Calculated properties

| Crystal | Case | Method | Remark | Result |
|---|---|---|---|---|
| otherwise uncovered germanium (001) surface with 2×1 periodicity | reaction BH2* → BH* + H* (decomposition of an adsorbed fragment; the group's H moves to a surface Ge atom that is two bonds from its site, and its B atom bonds to a surface Sn atom that is bonded to its site) at the two atoms of one dimer (Ge-BH2 and Sn-H), slab model with a 2.56 nm² lateral cell | r2SCAN+rVV10 | the surface rearranged as it relaxed | H-Ge distance at the transition state (a bond that the reaction forms) 1.66 Å; B-Sn distance at the transition state (a bond that the reaction forms) 2.43 Å; B-H distance at the transition state (a bond that the reaction breaks) 2.00 Å; lower bound on the transition state's imaginary frequency 795 cm-1 |
| Si0.5Ge0.5(100), with OH on each dimer's Si and H on its Ge, on alternate sides of the row | reaction BuSH → SBu* + H* (by S-H scission, opening one of the surface's Si-Ge bonds; BuSH = butanethiol), 1.22 nm² of surface per supercell | r2SCAN+rVV10 | one random arrangement of the alloy | H-Ge distance at the transition state (a bond that the reaction forms) 2.51 Å; S-Si distance at the transition state (a bond that the reaction forms) 2.30 Å; S-H distance at the transition state (a bond that the reaction breaks) 1.37 Å; Ge-Si distance at the transition state (a bond that the reaction breaks) 3.76 Å; lower bound on the transition state's imaginary frequency 125 cm-1; zero-point correction to the transition-state energy (relative to the separated reactants) 0.01 eV |